DFT results

At the r²SCAN+rVV10 level, triclinic C24H37AuCl4O10 in P-1 shows a DOS effective mass m_d* of the conduction band of 1.9 m_0, an electron effective density of states (Nc) at 300 K of 6.5e+19 cm⁻³, an energy distance from the lowest conduction band to the next of 3.64 eV, a hole effective mass of 24 m_0, a DOS effective mass m*_DOS (holes) of 11 m_0 and a N_v at 300 K of 9.8e+20 cm⁻³.
According to r²SCAN+rVV10, SeS in C2 has an elastic modulus c44 of 3.4 GPa, an elastic modulus c55 of 14.8 GPa, an elastic modulus c66 of 4.6 GPa, an elastic modulus c15 of 1.7 GPa, an elastic modulus c25 of -0.9 GPa and an elastic modulus c35 of -0.6 GPa.
At the DFT-r2SCAN level, hexagonal ZrTiSbP in P-6m2 shows an interband ε_2 averaged over 800–2500 nm of 34.
At the r²SCAN+U+rVV10 level, belloite (Cu(OH)Cl) shows a n(Cu 3d) per atom summed over filled states of 9.2, an occupied Cu 3d band center relative to the valence band maximum of -3.41 eV, a n(O 2p) per atom summed over filled states of 5.1, an occupied O 2p band center relative to the valence band maximum of -4.25 eV, a n(H 1s) per atom summed over filled states of 0.3 and an occupied H 1s band center relative to the valence band maximum of -6.42 eV.
At the r²SCAN+rVV10 shifted to the HSE06 gap level, monoclinic C12H12Cl6Cu2Zr in P2_1/m shows a direct absorption onset at α = 1 μm⁻¹ of 3.19 eV, a calculated absorption onset energy minus bandgap of 0.09 eV, a direct absorption onset at α = 10 μm⁻¹ of 3.25 eV, a linear absorption coefficient (direct transitions, 589 nm) of 0.00 per μm and an ideal solar cell efficiency for a 0.5 μm thick absorber with direct absorption only of 2.9 %.
At the DFT-r2SCAN level, rhombohedral Mg2Al3Sn in R-3m shows a V_zz(Mg) of 0.31 ×10²¹ V/m², an asymmetry parameter η of the Mg EFG tensor of 0.00, an absolute value of eQV_zz/h at the magnesium nucleus of 1.48 MHz, a maximum magnesium nuclear quadrupole resonance (NQR) frequency of 0.443 MHz, a V_zz(Al) of 2.27 ×10²¹ V/m² and an asymmetry parameter η of the Al EFG tensor of 0.28.
At the r²SCAN+U level, trigonal NaLiPuBr6 in P-31c shows a Li–Br nearest-neighbor distance of 2.75 angstrom, a Pu–Br nearest-neighbor distance of 2.77 angstrom and a Na–Br nearest-neighbor distance of 3.00 angstrom.
At the r²SCAN+SOC level, trigonal HgCdZnF6 in P-31c shows a spin-splitting energy ΔE (VB) of 0.00 meV, a spin-splitting parameter α of the valence band of 0.00 eV Å, a conduction-band spin splitting of 0.00 meV and a spin-splitting strength α in the conduction band of 0.00 eV Å.